Simulation summary

| Formula | Case | Theory | Remark | Q_Bader of Ru (ground state) [e] | Final-state Bader charge of Ru, including the core-hole charge [e] |
|---|---|---|---|---|---|
| Ru(0001)-(1×1)-H with H in all fcc hollows | surface Ru atom (bonded to 2 H and 9 Ru; level with the adsorbate-free surface's top heavy atom; one of 3 alike) beside reacted CF3 (turned into CHF3 (with H from the slab, with no bond to the surface)), coverage = 0.99/nm2 | r2SCAN on r2SCAN+rVV10 geometries | other products may be lower | 0.13 | -0.17 |